First-principles data

crystal; symmetry; case; method; result
La-Pt-Ga compound LaPt6Ga4; P-6m2, No. 187; -; r2SCAN meta-GGA; "lattice constant a 7.315 Å; lattice constant c 3.975 Å"
Fe-Co-Pd-Ni compound FeCoPdNi; P4mm, No. 99; -; DFT (PBEsol); "lattice constant a 2.557 Å; lattice constant c 7.219 Å; density 9.844 g/cm³; mean distance to the nearest neighbour 2.491 Å; shortest distance between two atoms 2.459 Å"
zirconium ruthenium phosphide ZrRuP; P31m, No. 157; As-for-P substitution (next to 3 Ru and 6 Zr), 1 in 9; r2SCAN meta-GGA; "lattice constant a 6.472 Å; lattice constant c 3.811 Å; mean distance from the doped site to its 9 nearest neighbours 2.697 Å; change in volume per atom 0.862 %"
Ca-Cu-Zn compound CaCu2Zn9; P6/mmm, No. 191; -; r2SCAN meta-GGA; "lattice constant a 8.250 Å; lattice constant c 3.139 Å"
ZrPt2Se5Te; Cm, No. 8; -; HSE06+D3; "lattice constant a 6.339 Å; lattice constant b 11.04 Å; lattice constant c 6.554 Å; density 7.630 g/cm³; mean distance to the nearest neighbour 2.529 Å; β of the conventional cell 107.6 °"
sodium actinium yttrium sulfide Na2AcYS4; P2/m, No. 10; Cl-for-S substitution (next to 2 Ac, 3 Na and 1 Y), 1 in 16; r2SCAN meta-GGA; "lattice constant a 7.089 Å; lattice constant b 4.141 Å; lattice constant c 7.228 Å; mean distance from the doped site to its 6 nearest neighbours 3.035 Å; change in volume per atom -0.625 %"
Zn2SeTe; Cm; -; HSE06 hybrid DFT; "lattice constant a 13.88 Å; lattice constant b 4.196 Å; lattice constant c 7.251 Å; density 5.391 g/cm³; mean distance to the nearest neighbour 2.519 Å; β of the conventional cell 100.2 °"
Ga4NP2As; Pm; -; r2SCAN meta-GGA; "lattice constant a 6.094 Å; lattice constant b 3.713 Å; lattice constant c 6.463 Å"
Rh2Al5; P63/mmc; Ti substituting for Rh (12-fold site), 1 in 8; r2SCAN meta-GGA; "lattice constant a 7.891 Å; lattice constant c 7.959 Å; mean distance from the doped site to its 12 nearest neighbours 2.720 Å; change in volume per atom 1.453 %"
titanite-type CaGe2O5; C2/c, No. 15; Cd-for-Ca substitution, 25% Cd; HSE06 hybrid DFT; "lattice constant a 6.588 Å; lattice constant b 8.753 Å; lattice constant c 6.925 Å; mean distance from the doped site to its 7 nearest neighbours 2.411 Å; change in volume per atom -0.159 %"
cadmium mercury zinc sulfide CdHg3Zn2S6; P3m1, No. 156; Au-for-Zn substitution (site 2 of 2), 1 in 6; r2SCAN meta-GGA; "lattice constant a 4.062 Å; lattice constant c 19.98 Å; mean distance from the doped site to its 4 nearest neighbours 2.616 Å; change in volume per atom 0.772 %"
Sc-Co-Ni-Al compound Sc4Co15NiAl4; R3m, No. 160; -; r2SCAN meta-GGA; "lattice constant a 9.500 Å; lattice constant c 11.90 Å"